Calculated properties

Formula; Symmetry; System; Theory; Remark; Result
Fe2Ni2Ga; R-3m, #166; -; DFT-LDA; doubtful: it includes the strain energy of another functional's geometry; ΔH_f -0.12 eV/atom
ZnHg3Te4; P-43m, #215; -; DFT (PBEsol); -; volume per atom 32.7 A^3/atom
IrPdCuGa; F-43m; +2% biaxial strain in the (001) plane, other dimensions held; rSCAN; -; "electronic density of states near the Fermi level (within about 0.2 eV) 0.346 states/eV per atom; average v_F 5.791 10⁵ m/s; strain energy 14.19 meV atom⁻¹; half-trace of the in-plane stress tensor (compression negative) 8.175 GPa"
Ti3W; Pm-3n, #223; -; PET-MAD-S 1.6 (machine-learned potential); -; volume per atom 16.7 A^3/atom
Sc4Pt4BiSb3; P-43m; -; PET-OMAD-S (machine-learned potential); -; bulk modulus 113 GPa
Ta5Cu; P4/mmm, #123; -; DFT (r2SCAN); -; ρ_0λ along c 16.04 10⁻¹⁶ Ω m²
HfSiCSn; R3m; -; DFT (PBEsol); -; "electronic density of states near the Fermi level (within about 0.2 eV) 0.675 states/eV per atom; average v_F 2.461 10⁵ m/s"
half-Heusler TiPtGe; -; -; PET-MAD-S 1.6 (machine-learned potential); -; volume per atom 17.5 A^3/atom
SrMgS2O8; R-3; -; r²SCAN+D3(BJ); -; calculated energy gap 7.20 eV
LiZnSO4F; C2/c, #15; -; evGW@r²SCAN; -; calculated direct band gap 8.981 eV
Na2Cu2ZrSe4; C2/m, #12; -; hybrid DFT (HSE06); -; "calculated direct band gap 0.497 eV; direction-averaged hole mass m_h (harmonic mean) 0.446 mₑ"
Ti2Ta2C3; C2/m, #12; same cell size and shape as Cr2Ta2C3; DFT (r2SCAN); -; electronic density of states near the Fermi level (within about 0.2 eV) 0.192 states/eV per atom